First-principles data

Compound & Case & Theory & Remark & Energy to split into adsorbed clusters of 4 and 2 atoms [eV] & Energy to split into adsorbed clusters of 3 and 3 atoms [eV] \\
\hline
a 6-atom Fe cluster on monolayer MoTe2 & lowest form found, unreacted with the surface & rev-vdW-DF2 & the same calculation in r2SCAN+rVV10 missed its lab check; a larger cell may hold a lower, longer shape; rests on an intact structure that is metastable against reacting with the surface & 1.83 & 0.86 \\